According to transition-state theory on HSE06-D3(BJ)//r²SCAN+rVV10, the etch step (*Si)2(*SiBr)SiBr + HCl(g) → (*Si)2SiBrCl + *SiHBr (HCl breaking the Si-Si dimer bond) on (2×1) Si(100) with one bromine atom chemisorbed on each atom of the surface dimers (1.18 nm² cell) (remark: r2SCAN+rVV10 missed its lab check on barriers) has a log10 of the reaction rate per free site in s⁻¹ from the gas phase at 1 Torr and 25 °C of -30.2, a log10 of the reaction rate per free site in s⁻¹ from the gas phase at 1 Torr and 250 °C of -16.1, a log10 of the reaction rate per free site in s⁻¹ from the gas phase at 1 Torr and 600 °C of -8.5, a log10 of the forward rate constant (s⁻¹) at 25 °C, starting from the adsorbed reactant of -25.4 and a log10 of the forward rate constant (s⁻¹) at 250 °C, starting from the adsorbed reactant of -10.2.